First-principles data

| formula | symmetry | theory | result |
|---|---|---|---|
| Cr₂₂VReO₇₂ | No. 6 | HSE06 | calculated band gap including spin-orbit coupling 1.59 eV |
| NiHf15O32 | P1 | HSE06 | calculated band gap including spin-orbit coupling 2.39 eV |
| Sr₃Bi₈CdO₂₄ | No. 162 | HSE06 | calculated band gap including spin-orbit coupling 2.27 eV |
| LiMg₁₅Al₂Te₁₈ | No. 2 | HSE06 | calculated band gap including spin-orbit coupling 2.37 eV |
| Rh15Ir(BO3)16 | R-3 | B3LYP | calculated band gap including spin-orbit coupling 2.74 eV; theoretical density 6.02 g/cc; energy above the lowest-energy combination of other phases 1 meV atom⁻¹ |
| Sr15Ti16SnO48 | Fmm2 | HSE06 | calculated band gap including spin-orbit coupling 2.63 eV; theoretical density 5.16 g/cc; energy above the lowest-energy combination of other phases 11 meV atom⁻¹ |
| Y₁₂Si₂₄N₄₃ | No. 35 | HSE06 | calculated band gap including spin-orbit coupling 1.40 eV |
| Pb2PtSn3O12 | Cmmm | HSE06 | calculated band gap including spin-orbit coupling 1.35 eV |